DFT results

At the DFT (r2SCAN) level, Nb2NiRh (space group I4/mmm) shows an E_form of -0.3 eV per atom.
According to hybrid DFT (HSE06), Tl2AgF6 (space group P42/mnm) has a calculated band gap including spin-orbit coupling of 0.00 eV.